First-principles data

PBEsol+D3(BJ) predicts that Na3TeF (space group Pm-3m, cubic) (+1% biaxial strain in the (001) plane) has a volume of 19 Å³ per atom.
DFT (PBEsol) predicts that AgAu2Pb (space group Cmc21) (-1.5% biaxial strain in the (100) plane) has a volume of 20 Å³ per atom.